Computed values

Ge2SeTe, sheet, +2% biaxial strain in its plane by r²SCAN+rVV10 => EA 3.71 eV